Computed values

## fluorinated (-111) facet of m-HfO2 (θ_F = 18.3 nm⁻²), surface Hf atom (bonded to 5 F and O, and to N of the adsorbate; 0.1 Å below the adsorbate-free surface's top heavy atom) beside intact adsorbed SiMe3(NMe2), adsorption density 0.76 nm⁻²
r²SCAN ΔSCF on r²SCAN+rVV10 geometries results
remark: its lab check passed, but had no case like this; the surface is metastable, as it has a lower form; a bond of the surface opens; less sure for a transition metal in a compound
hafnium 4f7/2 core-electron binding energy shift (ΔCEBE) from the same level in the substrate: 1.17 eV
initial-state Hf 4f7/2 chemical shift referenced to the substrate signal: 0.71 eV
screening component of the substrate-referenced hafnium 4f7/2 binding-energy shift: 0.46 eV